DFT results

| Formula | Space group | System | Theory | Remark | Result |
|---|---|---|---|---|---|
| MgBiSbF8 | Cm | - | HSE06+D3(BJ) | - | polycrystalline shear modulus in the Voigt-Reuss-Hill approximation 21.44 GPa; E_VRH 57.07 GPa; highest Γ-point phonon frequency of the simulation cell 549.7 cm⁻¹; polycrystalline Poisson's ratio ν (Hill average) 0.331 |
| Mn2NiPt9 | P-3m1 | (0001) plane strained biaxially by +1.6% | AM05 | - | near-Fermi-level density of states (DOS, window half-width ≈ 0.4 eV) 1.127 states/eV per atom; spin polarization near the Fermi level 0.01 %; largest local magnetic moment (spin contribution) 3.679 Bohr magnetons |
| tetragonal YSi2 | - | (110) plane strained biaxially by -1.5% | DFT (PBEsol) | - | lowest zone-center optical phonon frequency (negative if imaginary) 107.9 cm⁻¹ |
| MgCdS2 | I-42d | - | GAM | - | atomic volume 24.8 A^3/atom |
| B2NP | P-4m2 | (110) plane strained biaxially by -3% | PET-OMat-S (machine-learned potential) | without LO-TO splitting | ω_max(Γ) 999 cm⁻¹ |
| TaN2F4 | P-1 | +3% uniaxial strain along [001] | rVV10 | - | atomic volume 17.1 A^3/atom |
| Ti3Zn2Ge | P4/mmm | - | SOGGA | - | near-Fermi-level density of states (DOS, window half-width ≈ 0.2 eV) 0.919 states/eV per atom; spin polarization near the Fermi level -2.55 %; largest local magnetic moment (spin contribution) 0.100 Bohr magnetons |
| Sc3CoNiPt | I4/mmm | - | BEEF-vdW | - | enthalpy of formation -0.71 eV/atom |
| CdSc2O | R3m | - | r2SCAN meta-GGA | - | electron-phonon resistivity at 300 K 57.7 uOhm cm |
| CuAlF6 | R-3 | - | PBEsol+SOC | - | largest local magnetic moment (spin contribution) 1.107 Bohr magnetons; magnitude of the largest atomic orbital magnetic moment 0.103 Bohr magnetons |
| K2NaCuF6 elpasolite | - | - | HISS | - | atomic volume 13.9 A^3/atom |
| L12 CrPd3 | - | - | HSEsol | not the ground state | atomic volume 14.4 A^3/atom |